[GGA-PBEsol] ZrAuCd4 in P6/mmm: average volume per atom = 20 A^3/atom